DFT results

Crystal	Space group	System	Theory	Remark	Result	measured
ordered In0.5Ga0.5AlS3	#8	-	DFT-PBEsol	-	enthalpy of formation -0.84 eV per atom	-
Sn2Si4C5Ge	#156	neutral H at an interstitial site, 36-atom cell	vdW-DF-cx	-	N(E) within ~0.4 eV of E_F 0.090 states/eV per atom	-
ordered In0.5Al0.5N	#8	-	DFT-PBEsol	-	mean atomic volume 12.8 Å³/atom	-
SnPtS2Se2	#156	Bi substitutional on Se (site 1 of 2), 1 in 8	RPBE	-	theoretical E_LUMO − E_HOMO 0.000 eV	-
CsGdCdTe3	#63	neutral Te vacancy defect (3-fold site), 36-atom cell	DFT-PBEsol	-	net spin magnetic moment per cell 42 μ_B; maximum atom-resolved spin moment 6.909 μ_B	-
Ta2Se	P4/nmm	neutral B interstitial, 24-atom cell, Ta-rich	DFT (LDA)	doubtful: it includes the strain energy of another functional's geometry	E_f 0.60 eV	-
cubic Ag2O	-	-	DFT-PBE	-	enthalpy of formation -0.12 eV per atom	formation enthalpy -31.05 kJ/mol (298.15 K)
Ga2AsBi	#160	Sn substitutional on As, 1 in 13	DFT-r2SCAN	doubtful: it includes the strain energy of another functional's geometry	substitution energy E_sub 0.61 eV	-
TiW2CN2	#187	Mo substitutional on W, 1 in 8	rev-vdW-DF2	doubtful: it includes the strain energy of another functional's geometry	substitution energy E_sub -0.07 eV	-
ordered W0.75Mo0.25S0.25Se1.75	#156	neutral S-on-Se antisite (site 7 of 7), 36-atom cell, from the pure elements	DFT-PBE	doubtful: it includes the strain energy of another functional's geometry	E_f -0.41 eV	-
ordered MnS0.5Se0.5	#166	-	optB88-vdW+U	-	theoretical max. energy gap near E_F 1.674 eV; theoretical E_LUMO − E_HOMO 1.674 eV	-
CoFe	#221	(110) slab, 7.7 Å film	DFT-PBE	doubtful: the cells may differ in a second way, such as a distortion that only some of them made, so their differences needn't come from the stated change	N(E) within ~0.2 eV of E_F 2.836 states/eV per atom	-
WC-type TaAs	-	neutral As vacancy defect, 36-atom cell	DFT-PBEsol	-	N(E) within ~0.4 eV of E_F 0.271 states/eV per atom	-
C54 TiSi2	Fddd	As substituting for Si, under +2.4% of biaxial strain in the (001) plane, 1 in 24	DFT-r2SCAN	-	N(E) within ~0.4 eV of E_F 0.323 states/eV per atom	-
YCu	#221	-	DFT-PBE	-	mean atomic volume 21.1 Å³/atom	-
C2Si	P3m1	(11-20) surface, 8.8 Å film	DFT-PBE	-	ionization potential 4.92 eV	-